DFT results

* NiSi (MnP-type), (011) twin boundary, Mo on Ni site, solute on the Ni site 3.1 Å away from the interface plane, boundary area of 0.66 nm² per solute atom: r2SCAN (remark: not checked against measurements) segregation energy from a substitutional site in bulk NiSi (negative if bound) 0.10 eV